Calculated properties

formula & space group & case & functional & remark & highest zone-center phonon frequency [cm⁻¹] \\
\hline
Cu3Ga & Pm-3m, No. 221 & - & PET-MAD-S 1.6 (machine-learned potential) & without LO-TO splitting & 226 \\
In2CdF4 & I4/mmm, No. 139 & +3.6% biaxial strain in the (001) plane & rVV10 & without LO-TO splitting & 338 \\